Sn₃Bi₂Se₆ (Pnma) by optB86b-vdW -> total magnetic moment per atom 0.00 μB/atom